DFT results

OsC2O2I2 (Cc)
functional: r²SCAN+rVV10
calculated Eg (direct): 2.42 eV

Zn3TeSe2 (P3m1)
functional: HSE06
calculated Eg (direct): 1.42 eV
calculated band gap in the presence of spin-orbit coupling: 1.11 eV

Ga8Gd16O35 (P1)
functional: HSE06
calculated Eg (direct): 3.44 eV
calculated band gap in the presence of spin-orbit coupling: 3.33 eV

Gd3KO2NI3 (C2/m)
functional: HSEsol
calculated Eg (direct): 3.62 eV
calculated band gap in the presence of spin-orbit coupling: 3.46 eV
theoretical density: 5.94 g/cm^3
decomposition energy ΔEd (compound minus competing phases): 47 meV per atom

WAl2O6 (P4_2/mnm)
functional: r2SCAN
calculated Eg (direct): 2.01 eV

Y4C3 (I-43d)
functional: HSE06
calculated Eg (direct): 1.08 eV
calculated band gap in the presence of spin-orbit coupling: 1.07 eV

ZnSrSbF (P4/nmm)
functional: r2SCAN
calculated Eg (direct): 0.16 eV

ordered KTa0.5Nb0.5Te2 (P-6m2)
functional: HSE06
calculated Eg (direct): 0.90 eV
calculated band gap in the presence of spin-orbit coupling: 0.62 eV